DFT results

- monoclinic HfO$_2$, Mg$_{Hf}$-Ta$_{Hf}$ pair, charge 0, spin 1/2, about C1 symmetry, nucleus: Mg with 6 O at 2.01 to 2.25 Å, part of the defect, 2.16 Å from the atom with the most spin: HSE06 (remark: this charge is never the stable one) magnesium-25 quadrupole coupling constant eQV_zz/h 4.27 MHz, quadrupole asymmetry parameter 0.54, N↑ − N↓ in the atom's Voronoi cell -0.003 electrons, s-orbital spin population in the atom's PAW sphere -0.001 electrons, integrated p spin density inside the atomic PAW sphere -0.001 electrons